First-principles data

At the r2SCAN+U level, Ni5OF8 (P-1) shows a cell volume per atom of 11.1 Å^3/atom.
According to HSE06, calcium bismuth oxide (Ca4Bi6O13) (Amm2, No. 38) has a cell volume per atom of 16.4 Å^3/atom.